Simulation summary

With PBEsol, we obtain for interstitially dissolved oxygen at the asymmetric 22° boundary between (10 -9 -1 7) and (5 -11 6 7) facing planes in hcp ruthenium (site 3 of 136, sorted from most to least stable with an ML potential, 0.84 solute atoms nm⁻²) (remark: not checked against measurements; the solute changed the boundary's structure) a segregation energy relative to the most stable bulk Ru site (negative = bound) of -2.52 eV.